Crystal; Symmetry; Functional; Remark; Result
Ag3Ni3In2Sb2; Pmm2, no. 25; PET-OMat-S (machine-learned potential); -; E_f 0.06 eV atom⁻¹
BaPbHf2O6; Amm2, no. 38; PBEsol+U; doubtful; hole eff. mass (directional harmonic avg.) 1.624 m_0
AuIn; Pm-3m, no. 221; PBE; -; density of states within about 0.2 eV of the Fermi energy 0.446 states/eV per atom
MgCd5Se3Te3; P3m1, no. 156; HSEsol; -; computed minimum direct energy gap 1.161 eV